{"formula": "MgRh", "sg": "C2/m, No. 12", "xc": "DFT-r2SCAN", "mean Bader charge (Mg) [e]": 1.56, "mean Bader charge (Rh) [e]": -1.56}